At the r²SCAN level, ordered In0.5Al0.5Se (space group Cc, monoclinic) shows a mean Al–neighbor distance (4 nearest neighbors) of 2.393 Å.

According to r2SCAN+D3(BJ), Ga2 S3 Te1 Tl2 (space group P3m1, trigonal) (under an applied pressure of 0.5 GPa) has an a of 3.888 Å, a c lattice constant of 16.12 Å, a density of 6.074 g cm⁻³, an average nearest-neighbour interatomic distance of 2.546 Å, a distance from gallium to the closest atom in its first coordination shell of 2.426 Å and a longest Ga–X distance (X = first-shell neighbor) of 2.618 Å.

At the r²SCAN level, Be1 Mn3 Se4 (space group Cm, monoclinic) shows a volume of 22.9 Å^3/atom.

At the r²SCAN level, Bi1 In1 S4 (space group P2/c, monoclinic) (remark: doubtful: the gap is so narrow that the bands may be inverted) shows a m_e* of 0.26 mₑ.

At the HSE06 level, Ga3 P2 Sb1 (space group Cm, monoclinic) shows a formation energy per atom of -0.36 eV atom⁻¹.

At the r²SCAN level, Al1 Ge1 O3 (space group P-31m, trigonal) (under an applied pressure of 5 GPa) shows a volume of 11.3 Å^3/atom.

According to PBEsol+DMFT, C2 N2 Nb1 Zr3 (space group Cmmm, orthorhombic) (same cell size and shape as HfZr3C2N2) has a highest long-lived on-site d-electron moment in the paramagnetic (PM) phase of 0.066 μ_B, a largest instantaneous d-shell moment m_inst of 1.647 μ_B and a quasi-particle mass in units of the bare band mass of 1.037.

According to HSE06+D3(BJ), Hf1 S4 W1 (space group P-6m2, hexagonal) (same cell size and shape as WMoS4) has a lowest zone-centre optic mode frequency (negative when imaginary) of 31.32 cm⁻¹.

At the mBEEF level, TaNi5 (space group Cmmm) (-2.25% biaxial strain in the (001) plane) shows a N(E) within ~0.2 eV of E_F of 0.802 states/eV per atom.

At the r²SCAN level, Sb2 Ta1 (space group P4/nmm, tetragonal) shows a density of 10.29 g cm⁻³, an average nearest-neighbour interatomic distance of 2.914 Å, an a of 4.133 Å, a c lattice constant of 8.020 Å and an avg. NN distance at the Ta site (9 neighbors) of 2.990 Å.

According to PET-OMat-S (machine-learned potential), Ga5P3Sb2 (space group R3m) (+3% biaxial strain in the (11-20) plane) (remark: without LO-TO splitting) has an ω_max(Γ) of 326 cm⁻¹.

According to AM05, Hg1 Mg1 Se4 Zn2 (space group I-42m, tetragonal) (remark: doubtful: it includes the strain energy of another functional's geometry) has a formation energy per atom of -0.67 eV atom⁻¹.

At the r²SCAN level, Li1 O6 Sc1 Sn2 (space group R3, rhombohedral) (remark: without LO-TO splitting) shows an ω_max(Γ) of 702 cm⁻¹.

At the PBEsol level, Cr1 Ge2 V1 Zr2 (space group Immm, orthorhombic) shows a volume of 16.1 Å^3/atom.

At the HSE06 level, Bi1 Mg1 Rb1 (space group P4/nmm, tetragonal) shows a calculated E_gap of 0.87 eV.

According to r²SCAN, Li2ZnScInSe4S (space group Cm) has a volume of 24.8 Å^3/atom.